Calculated properties

TiIrCo₄ (space group F-43m) was studied in MS-B86bl (remark: doubtful), where its net moment equals 1.03 μB per atom.

Within GFN1-xTB (tight binding), Pb4HgTe5 (space group I4/mmm) (+1% biaxial strain in the (001) plane) is found to have a volume of 30.3 Å³ per atom.

Within HSE03, NbAgGe₂ (space group P4/nmm) is found to have a volume of 16.7 Å³ per atom.

C₇H₅P (space group Pc) was studied in r2SCAN+D3(BJ), where its mean electron mass equals 2.16 electron masses.